First-principles data

crystal; symmetry; case; method; remark; result
NbIr4Al5; #123; (110) surface, thickness t = 8.4 Å; MS-B86bl; -; workfunction 4.75 eV
Au2Ag3; Immm; (001) surface, 14.3 Å film; LDA; -; workfunction 4.62 eV
UPTe; #139; neutral point defect P(Te), supercell of 30 atoms; PBEsol; -; "mean radial displacement of the defect's first coordination shell (positive outward) -0.016 Å; largest host-atom relaxation distance 0.123 Å"
Mg2RhAl4Ge2; #12; neutral point defect V(Al), 36-atom simulation cell, with respect to the elemental phases; MS-PBEl; doubtful: it includes the strain energy of another functional's geometry; E_f 1.25 eV
perovskite CaCrO3; -; (001) surface, thickness t = 10.5 Å; r²SCAN+rVV10; not the ground state; "DOS within ~0.2 eV of EF 0.404 states/eV per atom; degree of spin polarisation around EF 100 %; maximum spin magnetic moment on a single atom 1.991 Bohr magnetons"
La2Pt3HfGe4; #115; -; HISS; -; DOS within ~0.4 eV of EF 0.261 states/eV per atom
Li2YLuF8; #82; -; PBEsol; -; K0 88 GPa
Zr2Ni4InGa; P-3m1; (10-10) surface, 3.6 Å film; PBEsol; -; workfunction 3.80 eV
CsNaPH; #156; point defect Mg(Na), 1 in every 9 substituted; r2SCAN; -; substitution energy 0.61 eV
CaAg2Ga2; #129; neutral point defect V(Ga) (4-fold site), supercell of 30 atoms; r²SCAN+SOC; -; DOS within ~0.4 eV of EF 0.443 states/eV per atom
Sc2GeSe4; #141; point defect Bi(Ge), 1 in every 4 substituted; MS-PBEl; -; "calculated largest Eg near the Fermi energy 0.737 eV; calculated energy separation between the highest filled and lowest empty states 0.000 eV"
HfTi4Al2C3; #166; neutral point defect V(Al), supercell of 40 atoms; r²SCAN+SOC; -; DOS within ~0.4 eV of EF 0.383 states/eV per atom
Mg14YSc; #123; neutral point defect O(i), supercell of 64 atoms; r2SCAN; -; largest host-atom relaxation distance 0.261 Å
Ba2SeTe; #59; (001) surface, thickness t = 9.6 Å; r2SCAN; -; surface energy γ 0.54 J/m²
SrPdRuGe2; I-4m2; -; HSE06; -; DOS within ~0.2 eV of EF 0.230 states/eV per atom
MgPtAs; #216; neutral point defect Mg(Pt), 48-atom simulation cell, with respect to the elemental phases; mBEEF; doubtful: it includes the strain energy of another functional's geometry; E_f 1.37 eV